## orthorhombic IrCuMo₄WTa (Pmm2, No. 25), +3% biaxial strain parallel to (010)
MACE-MPA-0 (machine-learned potential) results
strain-induced change in total energy: 38.24 meV/atom
average in-plane stress (tensile positive): 12.21 GPa

## orthorhombic CoTiSi (Pnma, No. 62), (001) in-plane biaxial strain of -2.4%, no out-of-plane cell relaxation
DFT-r2SCAN results
remark: doubtful
strain-induced change in total energy: 22.14 meV/atom

## triclinic SnBa₄Ge₃O₁₂ (P1, No. 1), -1% biaxial strain parallel to (001)
PET-OMAD-S (machine-learned potential) results
strain-induced change in total energy: 1.160 meV/atom
average in-plane stress (tensile positive): -1.081 GPa

## orthorhombic HgCdSSe (Ima2, No. 46), +1% biaxial strain parallel to (001)
DFT-PBEsol results
strain-induced change in total energy: 0.606 meV/atom
average in-plane stress (tensile positive): 0.372 GPa

## hexagonal Co₆TiGe₆ (P6/mmm, No. 191), uniaxially strained by -1.5% along [0001]
PET-OMat-S (machine-learned potential) results
strain-induced change in total energy: 3.296 meV/atom
longitudinal stress in uniaxial tension (+) or compression (−): -5.398 GPa

## demicheleite-(Br) (BiSBr), (010) in-plane biaxial strain of +3.6%, no out-of-plane cell relaxation
r2SCAN+D3(BJ) results
strain-induced change in total energy: 8.342 meV/atom
average in-plane stress (tensile positive): 1.225 GPa

## monoclinic Al₃CoTi₄ (Cm, No. 8), (001) in-plane biaxial strain of +1%, no out-of-plane cell relaxation
PET-OMat-S (machine-learned potential) results
strain-induced change in total energy: 2.437 meV/atom
average in-plane stress (tensile positive): 2.450 GPa

## PdIn2F5 (P4/mmm), +2% biaxial strain in the (001) plane
PET-OMat-S (machine-learned potential) results
strain-induced change in total energy: 1.602 meV/atom
average in-plane stress (tensile positive): 0.623 GPa

## monoclinic Mg₃P₂ (C2/m, No. 12), -2.4% biaxial strain parallel to (001)
DFT-PBEsol results
strain-induced change in total energy: 9.432 meV/atom
average in-plane stress (tensile positive): -3.283 GPa

## TiRuPt2Si5 (P3m1), +0.75% uniaxial strain along [0001]
MACE-MPA-0 (machine-learned potential) results
strain-induced change in total energy: 0.406 meV/atom
longitudinal stress in uniaxial tension (+) or compression (−): 1.079 GPa

## monoclinic SnBa₅S₆ (C2/m, No. 12), -3% biaxial strain parallel to (100)
DFT-HSE06 results
remark: doubtful: two programs disagree under PBEsol
strain-induced change in total energy: 13.68 meV/atom

## orthorhombic CoHfSi (Pnma, No. 62), -2.4% biaxial strain parallel to (001)
PET-OMat-S (machine-learned potential) results
strain-induced change in total energy: 14.75 meV/atom
average in-plane stress (tensile positive): -6.932 GPa

## FeCo5Ga4 (P4/mmm), +1.6% biaxial strain in the (100) plane
DFT-PBEsol results
remark: doubtful
strain-induced change in total energy: 3.851 meV/atom

## beta-InSe (P6₃/mmc, No. 194), -2% biaxial strain parallel to (0001)
r2SCAN+D3(BJ) results
strain-induced change in total energy: 6.759 meV/atom
average in-plane stress (tensile positive): -1.858 GPa

## Ni2AgCu2Al5 (C2/m), +2.4% biaxial strain in the (010) plane
SevenNet-0 (machine-learned potential) results
strain-induced change in total energy: 7.182 meV/atom
average in-plane stress (tensile positive): 3.209 GPa

## chalcopyrite AlAgS₂, +1% biaxial strain parallel to (100)
DFT-r2SCAN results
strain-induced change in total energy: 0.862 meV/atom
average in-plane stress (tensile positive): 0.671 GPa